Crystal & Symmetry & Case & Theory & Remark & Result \\
\hline
rutile SnO$_2$ & - & Ti interstitial & HSE06 & - & emission bandwidth at 300 K for hole capture by a center of charge +3 0.68 eV \\
Ga$_4$LaNaS$_8$ & Fddd, no. 70 & Mg substituting for Ga, 32h site at (0.09, 0.3, 0.25) & r2SCAN with HSE06 band edges & - & 300 K emission peak width (FWHM) for capture of a CBM electron by the 0 charge state 0.45 eV \\
monoclinic NbInO$_4$ & - & Cl substituting for O, 4g site at (0.24, 0.12, 0.6) & HSE06 & - & emission bandwidth at 300 K for hole capture by a center of charge 0 0.66 eV \\
Hf$_2$Na$_5$F$_{13}$ & C2/m, no. 12 & F interstitial & r2SCAN with HSE06 band edges & further charges may be stable & 300 K emission peak width (FWHM) for capture of a CBM electron by the 0 charge state 0.92 eV \\
15R-ZnS & R3m, no. 160 & H interstitial & r2SCAN with HSE06 band edges & - & emission bandwidth at 300 K for hole capture by a center of charge -1 0.46 eV \\
SrV2O6 & C2/m & Cl on O's site, site 4i at 0.32 0 0.85 & r2SCAN with HSE06 band edges & The perfect crystal gains by a distortion that a defect or a carrier set off in another calculation, so it is probably unstable at 0 K, and these numbers are for the undistorted form & emission bandwidth at 300 K for hole capture by a center of charge 0 0.56 eV \\
GeS$_2$ & I$\bar{4}$2d, no. 122 & Cl substituting for S & r2SCAN with HSE06 band edges & - & emission bandwidth at 300 K for hole capture by a center of charge 0 0.55 eV \\
GaAl7N8 & Cm & Ga vacancy & r2SCAN with HSE06 band edges & - & 300 K emission peak width (FWHM) for capture of a CBM electron by the -2 charge state 0.55 eV \\